DFT results

Compound  System  Functional  Remark  Shortest distance across the vacancy, O-N [Å]
Ti vacancy in a stack of amorphous HfO2 between TiN(001) electrodes  at interface 1 in the electrode's terminating plane, bound to 5 N + 1 O, defect density 8.6×10¹³ per cm²  r2SCAN meta-GGA  one site in one model  2.99